* single H trapped at an O vacancy in amorphous In–Ge–O with an In:Ge cation ratio of 5:1, average over sites: HISS (remark: a learned potential made the glass; not checked against measurements; leaves out levels buried in the valence band, so may be too shallow; some of its traps are shallow in r2SCAN, and may ionise in a larger cell) filled Kohn-Sham defect level relative to the conduction band minimum, charge -1 -1.17 eV
* oxygen vacancy in amorphous indium–gallium–tin oxide (In:Ga:Sn atomic ratio 4:1:1), averaged over 3 sites with 2 In and 1 Ga around the O site: HSE06 (remark: a learned potential made the glass; probably too shallow; leaves out levels buried in the valence band; some of its traps are shallow in r2SCAN, and may ionise in a larger cell) filled Kohn-Sham defect level relative to the conduction band minimum, charge 0 -1.34 eV
* missing oxygen atom in amorphous Ga-Sn oxide with an Ga-to-Sn atomic ratio of 1:1, average over sites: DD-PBE0 (remark: a learned potential made the glass; leaves out levels buried in the valence band, so may be too shallow; some of its traps are shallow in r2SCAN, and may ionise in a larger cell) filled Kohn-Sham defect level relative to the conduction band minimum, charge 0 -2.58 eV